Within DFT-HSE06, Li2HgGeSe4 (space group I-42m, No. 121) is found to have a computed band gap of 1.93 eV. Measurements on Li2HgGeSe4 (orthorhombic, Pmn21) find a band gap of 2.27 eV.

Within DFT-HSE06, Co2MnSe6 (space group C2/m, No. 12) is found to have a computed band gap of 0.00 eV.

Mg5TeSe4 (space group I-4m2, No. 119) was studied in GW (G0W0@r2SCAN), where its computed band gap equals 3.72 eV.

Within DFT-HSE06, AgBi2F8 (space group C2/m) is found to have a computed band gap of 2.14 eV.

Within DFT-HSE06, LaAlUO6 (space group P-31c, No. 163) is found to have a computed band gap of 3.74 eV.

Within r2SCAN+rVV10, CaLa2Te4 (space group P2/m, No. 10) is found to have a computed band gap of 1.10 eV.

Au3Al (space group Immm, No. 71) was studied in DFT-HSE06, where its computed band gap equals 0.00 eV.

Within DFT-HSE06, CuRh2O6 (space group Pmn2_1, No. 31) is found to have a computed band gap of 0.64 eV.

Within DFT-HSE06, HP-cesium pentaborate is found to have a computed band gap of 7.90 eV.

Within DFT-HSE06, Na2TlTbCl6 (space group R3, No. 146) (remark: 4f levels left out) is found to have a computed band gap of 5.48 eV.

BaBi4O6Br2 (space group I4/mmm, No. 139) was studied in DFT-HSE06, where its computed band gap equals 0.14 eV.

Within DFT-HSE06, Cm2Tc2O7 (space group Fd-3m, No. 227) is found to have a computed band gap of 2.77 eV.

Within DFT-HSE06, MnCrSe4 (space group P2/m, No. 10) is found to have a computed band gap of 0.00 eV.

Within DFT-r2SCAN, Pd8AsP2 (space group Cm) is found to have a computed band gap of 0.00 eV.

Within DFT-HSE06, Sr2SnSe3F2 (space group Pnma, No. 62) is found to have a computed band gap of 2.47 eV. When Sr2SnSe3F2 (orthorhombic) is measured, the band gap is 2.24 eV.

Na3Tl3VBr8 (space group R-3m, No. 166) was studied in DFT-HSE06, where its computed band gap equals 2.96 eV.

FrBi(CO3)2 (space group C2/c, No. 15) was studied in DFT-r2SCAN, where its computed band gap equals 4.70 eV.

CuGaSn (space group R-3m) was studied in DFT-HSE06, where its computed band gap equals 0.00 eV.

Within DFT-HSE06, K2(H3PO4)(SeO4) (space group Pc, No. 7) is found to have a computed band gap of 6.41 eV.

Within DFT-HSE06, Rb2U2HfTe6 (space group C2/m, No. 12) is found to have a computed band gap of 0.56 eV.

BaIrAgGa2 (space group P4/mmm, No. 123) was studied in DFT-r2SCAN, where its computed band gap equals 0.00 eV.

Within DFT-HSE06, ZnTi(SO4)3 (space group R3c, No. 161) is found to have a computed band gap of 4.10 eV.

Rb6NbI12 (space group R-3) was studied in DFT-HSE06, where its computed band gap equals 0.00 eV.

Within DFT-HSE06, WH2Br6 (space group C2/c) is found to have a computed band gap of 1.31 eV.